## thermal ALD of Rh on Rh(111) from Rh(MeCp)(chd), then HCHO, doses: 10 Pa for 2 s then 100 Pa for 10 s, with 5 s purges, chd: 1,3-cyclohexadiene
a mean-field microkinetic model on optB88-vdW//rev-vdW-DF2 (worse than guessing on published processes) results
remark: this model missed its lab check; the model has no sink for the precursor's carbon, so any that stays limits growth; no growth of Rh, with solid C favoured; that may be false, as this functional puts deposition too far uphill
net Rh growth per cycle at 100 °C: 0.00 atoms/nm²
net Rh growth per cycle at 200 °C: 0.00 atoms/nm²

## thermal atomic layer deposition of RhSi from RhH(PF₃)₄ and then SiH₂Cl₂ on the silicon-terminated RhSi(011) surface (MnP structure, b < a < c), doses: 10 Pa for 2 s then 100 Pa for 10 s, with 5 s purges
a mean-field microkinetic model on RPBE//rev-vdW-DF2 (worse than guessing on published processes) results
remark: this model missed its lab check; growth from the precursor alone may be false; no growth of RhSi; that may be false, as this functional puts deposition too far uphill
net Rh growth per cycle at 100 °C: 0.00 atoms/nm²
net Si growth per cycle at 100 °C: 0.00 atoms/nm²
net Rh growth per cycle at 200 °C: 0.00 atoms/nm²
net Si growth per cycle at 200 °C: 0.00 atoms/nm²
net Rh growth per cycle at 300 °C: 0.00 atoms/nm²
net Si growth per cycle at 300 °C: 0.00 atoms/nm²